{"compound": "Co3V", "system": "slab model of the (0001) surface, thickness t ≈ 14 Å", "method": "PBEsol+DMFT", "largest screened d-shell local moment in the paramagnetic phase [μ_B]": 0.498, "maximum instantaneous local moment of a d shell [μ_B]": 1.928, "quasiparticle mass enhancement factor m*/m_b": 1.630}
{"compound": "(100)-oriented Cu2AgNi surface", "space_group": "I4/mmm", "system": "3.7-Å-thick slab", "method": "PBEsol+DMFT", "largest screened d-shell local moment in the paramagnetic phase [μ_B]": 0.334, "maximum instantaneous local moment of a d shell [μ_B]": 0.968, "quasiparticle mass enhancement factor m*/m_b": 1.791}
{"compound": "(11-20)-oriented VLiSe2 surface", "space_group": "R3m", "system": "10.1-Å-thick slab", "method": "PBEsol+DMFT", "largest screened d-shell local moment in the paramagnetic phase [μ_B]": 0.250, "maximum instantaneous local moment of a d shell [μ_B]": 1.901}
{"compound": "Heusler FeCo2Ge", "space_group": "Fm-3m", "system": "Pb substituting for Ge, 25% Pb", "method": "PBEsol+DMFT", "largest screened d-shell local moment in the paramagnetic phase [μ_B]": 2.593, "maximum instantaneous local moment of a d shell [μ_B]": 2.768}
{"compound": "MnPbAg2Cl6", "space_group": "R-3", "system": "neutral Cl interstitial, periodic cell with 30 atoms", "method": "PBEsol+DMFT", "largest screened d-shell local moment in the paramagnetic phase [μ_B]": 4.858, "maximum instantaneous local moment of a d shell [μ_B]": 4.872}
{"compound": "NiPt9Mg2", "space_group": "P4/mmm", "method": "PBEsol+DMFT", "largest screened d-shell local moment in the paramagnetic phase [μ_B]": 0.353, "maximum instantaneous local moment of a d shell [μ_B]": 1.046}
{"compound": "Ga2Ni5Pt", "space_group": "I4/mmm", "method": "PBEsol+DMFT", "largest screened d-shell local moment in the paramagnetic phase [μ_B]": 0.207, "maximum instantaneous local moment of a d shell [μ_B]": 1.017}
{"compound": "(100)-oriented PdCo2Si2 surface", "space_group": "P4/mbm", "system": "6.6-Å-thick slab", "method": "PBEsol+DMFT", "largest screened d-shell local moment in the paramagnetic phase [μ_B]": 0.568, "maximum instantaneous local moment of a d shell [μ_B]": 1.484, "quasiparticle mass enhancement factor m*/m_b": 1.762}
{"compound": "Ir3Cr", "space_group": "Pm-3m", "system": "Nb-for-Ir substitution, 8.33% Nb doping", "method": "PBEsol+DMFT", "largest screened d-shell local moment in the paramagnetic phase [μ_B]": 1.084, "maximum instantaneous local moment of a d shell [μ_B]": 2.291}
{"compound": "(11-20)-oriented GaNiTa surface", "space_group": "P-6m2", "system": "6.2-Å-thick slab", "method": "PBEsol+DMFT", "largest screened d-shell local moment in the paramagnetic phase [μ_B]": 0.118, "maximum instantaneous local moment of a d shell [μ_B]": 1.065, "quasiparticle mass enhancement factor m*/m_b": 1.173}
{"compound": "L21 Co2MnSi", "system": "Ir-for-Mn substitution, substituted fraction x = 1/8", "method": "PBEsol+DMFT", "largest screened d-shell local moment in the paramagnetic phase [μ_B]": 3.307, "maximum instantaneous local moment of a d shell [μ_B]": 3.508}
{"compound": "Al4CuCo2Pt", "space_group": "I4/mmm", "method": "PBEsol+DMFT", "largest screened d-shell local moment in the paramagnetic phase [μ_B]": 0.413, "maximum instantaneous local moment of a d shell [μ_B]": 1.371, "quasiparticle mass enhancement factor m*/m_b": 1.639}
{"compound": "ScTaCr4", "space_group": "F-43m", "method": "PBEsol+DMFT", "largest screened d-shell local moment in the paramagnetic phase [μ_B]": 0.162, "maximum instantaneous local moment of a d shell [μ_B]": 2.016}
{"compound": "CoAgCu3", "space_group": "I4mm", "system": "neutral Ag-on-Co antisite, 25-atom cell", "method": "PBEsol+DMFT", "largest screened d-shell local moment in the paramagnetic phase [μ_B]": 1.297, "maximum instantaneous local moment of a d shell [μ_B]": 1.711}
{"compound": "NiPt2Fe", "space_group": "P4/mmm", "method": "PBEsol+DMFT", "largest screened d-shell local moment in the paramagnetic phase [μ_B]": 2.819, "maximum instantaneous local moment of a d shell [μ_B]": 2.982}
{"compound": "Ti3AlIr4Co16", "space_group": "P-43m", "method": "PBEsol+DMFT", "largest screened d-shell local moment in the paramagnetic phase [μ_B]": 0.688, "maximum instantaneous local moment of a d shell [μ_B]": 1.603, "quasiparticle mass enhancement factor m*/m_b": 1.909}